At the TASK level, an O vacancy with added H and OH near the interface of SiO2 on Si(001) (model 2) (0.8 Å from interface 1 on the Si side) (remark: one site in one model; one charge is only metastable; a lower structure may be missing; the same calculation in HSE06 missed its lab check) shows an ε(+2/0) − E_VBM, Si of -0.80 eV and an ε(+1/0) − E_VBM, Si of -1.63 eV.
According to HISS, a Si dangling bond (backed by three Si, a centre of the Pb family) near the interface of HfO2/SiO2 bilayer on Si(110) (0.6 Å inside the Si from interface 4, where its bottom (110) surface meets SiO2) (remark: one site in one model; the same calculation in HSE06 failed its lab check) has an ε(+1/0) − E_VBM, Si of 0.08 eV and an ε(0/-1) − E_VBM, Si of 1.23 eV.